DFT results

Compound	Space group	Method	Remark	Alloy formation enthalpy from the I4/m parent compounds Sr2GaTaO6 and Ca2GaTaO6 [meV/atom]
tetragonal SrCaGaTaO6	I-4	DFT (PBEsol)	doubtful: the cell and its end members may not have kept one structure	4.674